{"formula": "monoclinic AlZnPd3Ca", "sg": "P2/m, monoclinic", "xc": "PBEsol", "electronic density of states near the Fermi level (within about 0.2 eV) [states/eV per atom]": 0.363, "polycrystalline shear modulus in the Voigt-Reuss-Hill approximation [GPa]": 47.16, "VRH Young's modulus [GPa]": 124.2, "ν (Hill average)": 0.317, "longitudinal wave speed c_L in a polycrystal [km/s]": 4.920, "v_t (polycrystal) [km/s]": 2.545}
{"formula": "cubic Y3SiC", "sg": "Pm-3m, cubic", "xc": "r2SCAN", "electronic density of states near the Fermi level (within about 0.2 eV) [states/eV per atom]": 0.419}
{"formula": "tetragonal CuSc2Mg2", "sg": "I4/mmm, tetragonal", "case": "under uniaxial strain of -1.5% in the [100] direction", "xc": "PBEsol", "electronic density of states near the Fermi level (within about 0.2 eV) [states/eV per atom]": 0.904}
{"formula": "monoclinic Pt2TiGe3", "sg": "Pm, monoclinic", "xc": "HSE03", "electronic density of states near the Fermi level (within about 0.2 eV) [states/eV per atom]": 0.433}
{"formula": "L12 Ni3Ge", "case": "uniaxially strained by +1.6% along [111], zero transverse strain", "xc": "r2SCAN", "electronic density of states near the Fermi level (within about 0.2 eV) [states/eV per atom]": 0.596, "average electron speed at the Fermi level [10⁵ m/s]": 1.497, "ΔE vs. the undeformed cell [meV atom⁻¹]": 3.181, "uniaxial stress (tension positive) [GPa]": 5.598}
{"formula": "orthorhombic CuNiZr4", "sg": "Cmmm, orthorhombic", "xc": "HSE06", "electronic density of states near the Fermi level (within about 0.2 eV) [states/eV per atom]": 0.475}
{"formula": "orthorhombic CuNb2", "sg": "Fmmm, orthorhombic", "xc": "MN15-L", "electronic density of states near the Fermi level (within about 0.2 eV) [states/eV per atom]": 0.600, "average electron speed at the Fermi level [10⁵ m/s]": 5.282}
{"formula": "trigonal AlW2", "sg": "P-3m1, trigonal", "xc": "PBEsol", "electronic density of states near the Fermi level (within about 0.2 eV) [states/eV per atom]": 0.512, "average electron speed at the Fermi level [10⁵ m/s]": 5.864, "polycrystalline shear modulus in the Voigt-Reuss-Hill approximation [GPa]": 99.67, "VRH Young's modulus [GPa]": 263.2, "C11 [GPa]": 415.8, "C12 [GPa]": 199.2}
{"formula": "RuPdP", "sg": "F-43m", "xc": "HSE06", "electronic density of states near the Fermi level (within about 0.2 eV) [states/eV per atom]": 0.297, "average electron speed at the Fermi level [10⁵ m/s]": 9.311}
{"formula": "hexagonal Fe3SnGe2", "sg": "P6/mmm, hexagonal", "case": "under uniaxial strain of -1% in the [11-20] direction", "xc": "rev-vdW-DF2", "electronic density of states near the Fermi level (within about 0.2 eV) [states/eV per atom]": 1.098, "spin polarisation in the vicinity of the Fermi level [%]": -44.65, "maximum spin magnetic moment on a single atom [μ_B]": 1.432}
{"formula": "La4P3Sb", "sg": "Cmmm", "xc": "rVV10+U", "electronic density of states near the Fermi level (within about 0.2 eV) [states/eV per atom]": 0.115}
{"formula": "tetragonal Co2YSiAs", "sg": "I4mm, tetragonal", "case": "constrained to the YCo2SiP lattice", "xc": "r²SCAN+rVV10", "electronic density of states near the Fermi level (within about 0.2 eV) [states/eV per atom]": 0.422, "spin polarisation in the vicinity of the Fermi level [%]": 17.49, "maximum spin magnetic moment on a single atom [μ_B]": 0.715}
{"formula": "cubic In2Ni6N", "sg": "Fm-3m, cubic", "xc": "AM05", "remark": "doubtful: the average over energy may be far from the value at the Fermi level itself, and can even change the other way", "electronic density of states near the Fermi level (within about 0.2 eV) [states/eV per atom]": 0.658}
{"formula": "orthorhombic Zn2NiCuSr", "sg": "Cmcm, orthorhombic", "xc": "r²SCAN+rVV10", "electronic density of states near the Fermi level (within about 0.2 eV) [states/eV per atom]": 0.495}
{"formula": "tetragonal Rh4Cr", "sg": "I4/m, tetragonal", "case": "uniaxially strained by +1% along [100], zero transverse strain", "xc": "r²SCAN+rVV10", "electronic density of states near the Fermi level (within about 0.2 eV) [states/eV per atom]": 0.968, "spin polarisation in the vicinity of the Fermi level [%]": 23.78, "maximum spin magnetic moment on a single atom [μ_B]": 2.882}
{"formula": "RuO2", "sg": "P42/mnm", "case": "+1.8% shear strain between [110] and [001]", "xc": "r2SCAN", "remark": "doubtful: the average over energy may be far from the value at the Fermi level itself, and can even change the other way", "electronic density of states near the Fermi level (within about 0.2 eV) [states/eV per atom]": 0.510}
{"formula": "GaSc3SeTe5", "sg": "Pm", "xc": "r²SCAN+SOC", "electronic density of states near the Fermi level (within about 0.2 eV) [states/eV per atom]": 0.090}
{"formula": "orthorhombic Ir5Mo", "sg": "Cmmm, orthorhombic", "xc": "PBEsol", "electronic density of states near the Fermi level (within about 0.2 eV) [states/eV per atom]": 0.723, "polycrystalline shear modulus in the Voigt-Reuss-Hill approximation [GPa]": 229.9, "VRH Young's modulus [GPa]": 571.3, "ν (Hill average)": 0.243, "longitudinal wave speed c_L in a polycrystal [km/s]": 5.729, "v_t (polycrystal) [km/s]": 3.340}
{"formula": "LuHgOS", "sg": "Cmme", "xc": "HSE06", "electronic density of states near the Fermi level (within about 0.2 eV) [states/eV per atom]": 0.556}
{"formula": "tetragonal NbTiLa2Ge2", "sg": "P-4m2, tetragonal", "case": "(001) plane strained biaxially by +2%", "xc": "r2SCAN", "electronic density of states near the Fermi level (within about 0.2 eV) [states/eV per atom]": 0.943, "ΔE vs. the undeformed cell [meV atom⁻¹]": 8.359, "average of the two in-plane principal stresses (tension taken as positive) [GPa]": 2.424}
{"formula": "rhombohedral PbSnGa2Se2", "sg": "R3m, rhombohedral", "xc": "rVV10", "electronic density of states near the Fermi level (within about 0.2 eV) [states/eV per atom]": 0.291, "C11 [GPa]": 62.36, "C12 [GPa]": 26.77, "C13 [GPa]": 16.89, "C33 [GPa]": 56.17, "C44 [GPa]": 8.33}
{"formula": "orthorhombic Ti3NbN4", "sg": "Pmmm, orthorhombic", "xc": "HSE06", "electronic density of states near the Fermi level (within about 0.2 eV) [states/eV per atom]": 0.339}
{"formula": "NbNi2Mg", "sg": "P4/mmm", "case": "on the lattice of NbNi2In", "xc": "HSE06", "electronic density of states near the Fermi level (within about 0.2 eV) [states/eV per atom]": 0.322, "average electron speed at the Fermi level [10⁵ m/s]": 5.946}
{"formula": "Cu2SiSe3", "sg": "Imm2", "case": "at 0.5 GPa", "xc": "r2SCAN", "electronic density of states near the Fermi level (within about 0.2 eV) [states/eV per atom]": 0.072}